DFT results

Compound	Space group	Functional	Result
HfV4Ru5	P4/mmm	r2SCAN	DOS at EF with SOC 0.92 per eV per atom; E_coh (SOC) 5.87 eV atom⁻¹
Ta3C2As	P63/mmc	r2SCAN	DOS at EF with SOC 0.44 per eV per atom
Co2Rh5Ir2	C2/m	r2SCAN	DOS at EF with SOC 1.06 per eV per atom; E_coh (SOC) 5.35 eV atom⁻¹
BaPt₂GeBi	P2₁/m	r2SCAN	DOS at EF with SOC 0.34 per eV per atom
IrPt3Sn4	P2/m	r2SCAN	DOS at EF with SOC 0.41 per eV per atom
Ti8NiBi2	C2/m	r2SCAN	DOS at EF with SOC 0.79 per eV per atom
Sc₂MgPt₄In	P4/mmm	r2SCAN	DOS at EF with SOC 0.49 per eV per atom
Sc₂Rh₅Te	Pbam	r2SCAN	DOS at EF with SOC 0.46 per eV per atom